First-principles data

According to DFT-r2SCAN, the (010) surface of V5Ru6Si (Cmmm) (6.3 Å film) has an electron work function of 4.88 eV.

According to OFR2, tetragonal AsFLaRh(101) (P4/nmm) (10.9 Å film) has an electron work function of 2.53 eV.

At the DFT-r2SCAN level, tetragonal LaP2Rh2(100) (P4/nmm) (6.2 Å film) shows an electron work function of 3.73 eV.

According to optPBE-vdW, tetragonal GaNTi3(101) (P4/mbm) (13.5 Å film) has an electron work function of 3.60 eV.